Simulation summary

| Crystal | System | Method | Remark | +1/0 CTL referenced to the 4H-SiC VBM [eV] | 0/-1 CTL referenced to the 4H-SiC VBM [eV] |
|---|---|---|---|---|---|
| Si dangling bond with three C back bonds near the interface of SiO2 on 4H-SiC{0001} polar faces | 0.8 Å into the 4H-SiC from interface 1, the Si face, (0001), of 4H-SiC against SiO2 | HSE06 | one site in one model; this method failed its lab check | 1.72 | 3.05 |